First-principles data

Mg5Y [R32], (10-10) surface, 4.8 Å film by r²SCAN (remark: doubtful: it includes the strain energy of another functional's geometry) -> E_surf 0.78 J m-2